- LaY15O24 (C2, No. 5): HSE computed direct band gap 5.57 eV, computed electronic band gap E_g with SOC included 5.51 eV
- SrHf4(AsO4)6 (R-3): r²SCAN mean atomic volume 15.8 Å³ per atom
- Tb4Ni13C4 (Cmmm): r²SCAN mean Bader atomic volume of terbium 15.4 Å^3, mean Bader atomic volume of nickel 12.9 Å^3, mean Bader atomic volume of carbon 9.3 Å^3
- La2ZrIr3Ge4 (P-4m2, No. 115): r²SCAN mean atomic volume 19.9 Å³ per atom
- CaLaCo4Si2 (P-6m2, No. 187): r²SCAN (remark: metallic, and in good metals electrons carry most of the heat) ratio of bulk to shear moduli (K/G) 2.40, longitudinal wave velocity 5.18 km s⁻¹, shear sound velocity 2.68 km s⁻¹, Debye sound velocity v_D 3.00 km s⁻¹, θ_D 339 K, minimal lattice thermal conductivity (k_min) 0.84 W/m-K
- CsCaPSe4 (P2_1/m, No. 11): r²SCAN+rVV10 electron density-of-states effective mass 0.69 m_e, N_C (300 K) 1.4e+19 cm⁻³, energy distance from the lowest conduction band to the next 0.26 eV, effective mass of holes 1.5 m_e, hole DOS mass m_dh 3.9 m_e, N_V (300 K) 1.9e+20 cm⁻³
- Sc6GeP2Te3 (C2/m, No. 12): r²SCAN C11 171 GPa, C12 31.1 GPa, C13 37.8 GPa, C22 149 GPa, C23 59.8 GPa, C33 142 GPa
- ScHfFeCu (P4mm): r²SCAN absorption cross section per unit volume of a small sphere in water from 400 to 700 nm 17 μm²/μm³, absorption cross section per unit volume of a small sphere in water from 700 to 1350 nm 7.8 μm²/μm³
- SrSn2O3 (Pcca, No. 54): r²SCAN+rVV10 m_e* along a 0.69 m_e, effective electron mass in the c direction 0.80 m_e, electron mass parallel to the b-axis 2.8 m_e
- Sr5Bi3O12 (P-1, No. 2): r²SCAN average QTAIM charge of Sr 1.62 e, average QTAIM charge of Bi 2.42 e, average QTAIM charge of O -1.28 e
- monoclinic Bi3FeMo2O12: r²SCAN+U CBM effective mass 5.90 m_e
- ZrRhPdCu (F-43m, No. 216): r²SCAN interband ε_2 at 3 eV 17, interband ε_2 at 5 eV 8.9
- MgGaSn2 (P4/mmm, No. 123): r²SCAN CIE L* 93, a* coordinate in CIELAB color space 0.00, CIELAB b* 1, C* value in CIELAB color space 1
- C12H6N4 (C2/c): r²SCAN r2SCAN band gap without spin-orbit coupling 4.29 eV
- Mg8Pd2In (C2/m): r²SCAN CIE L* 90, a* coordinate in CIELAB color space -1, CIELAB b* 2, C* value in CIELAB color space 2
- C7H18N2 (Cmc2_1, No. 36): HSE computed bandgap 6.12 eV